Simulation summary

When the gas-phase insertion reaction of SiF2 with MoI4 giving Mo(SiF2I)I3 is calculated with ωB97X-D3(BJ), the Mo-I distance (broken bond, in the product) is 4.01 Å, the Mo-I Mayer bond order (broken bond, in the product) is 0.08, the Mo-Si distance (new bond in the product) is 2.42 Å, the Mo-Si Mayer bond order (new bond in the product) is 1.00, the Si-I distance (new bond in the product) is 2.41 Å and the Si-I Mayer bond order (new bond in the product) is 1.14.